Task: estimate the ωB97X-D3(BJ) result for gaseous Mn(iPr-amd)2 (name: bis(N,N'-diisopropylacetamidinato)manganese).
Answer: Hirshfeld charge q(Mn) 0.39 e, Hirshfeld charge on each N,N'-diisopropylacetamidinato ligand -0.20 e, Hirshfeld atomic spin population of manganese 4.61 and Hirshfeld spin population on each N,N'-diisopropylacetamidinato ligand 0.19